First-principles data

stibnite-type BiSbSe₃
functional: r2SCAN+D4
volume per atom: 28.3 Å³ per atom

Ag₁₀Mg₃La₄ (Cmce)
functional: r2SCAN
shear modulus of elasticity: 23 GPa
modulus of elasticity in tension: 61 GPa

SnHgK₂Te₄ (I4̄2m), (110)-oriented surface
functional: r2SCAN
surface energy σ: 0.20 J/m²

ordered GeSe₀.₇₅S₀.₂₅ (P1̄)
functional: r2SCAN+rVV10
volumetric mass density: 5.04 g cm⁻³
decomposition energy (negative if stable): 31 meV per atom
E_coh: 3.65 eV atom⁻¹

Co₉YSi₄ (I4/mcm)
functional: r2SCAN
transport spin polarisation Pt (negative for minority spin): 99 %
smallest principal plasma frequency: 2.28 eV
maximum plasma frequency over all directions: 2.71 eV
ρλ: 28.3 10⁻¹⁶ Ω m²
product of bulk resistivity and mean free path along the most favourable axis: 23.3 10⁻¹⁶ Ω m²
(ρλ)_max (worst axis): 31.7 10⁻¹⁶ Ω m²

Zr₈C₄N₃ (C2/m)
functional: PBEsol
volumetric mass density: 6.90 g cm⁻³
decomposition energy (negative if stable): 22 meV per atom
density of states at the Fermi level: 0.26 per eV per atom

ZrPdF₆ (R3̄)
functional: HSE06
calculated direct band gap: 4.37 eV

SnMg₂F₆ (P3̄1m)
functional: HSE06
heat of formation: -3.17 eV atom⁻¹

TcIn₃₆Te₁₈Se₁₇ (P3m1)
functional: r2SCAN+rVV10
volume per atom: 31.9 Å³ per atom

Ni₄MgO₈ (Imm2), (110)-oriented surface
functional: r2SCAN+U
surface energy σ: 0.77 J/m²

Zn₂Au₄Y₃ (Amm2), neutral vacant Zn site (Va_Zn)
functional: r2SCAN
total magnetic moment difference (cell with one vacancy minus perfect cell): 0.00 Bohr magnetons

V₂₄Bi₇YO₇₂ (C2)
functional: r2SCAN
heat of formation: -2.33 eV atom⁻¹